PBEsol predicts that Mo1 Ni1 O6 Pb2 (space group Fm-3m) has a net moment of 0.20 μB per atom.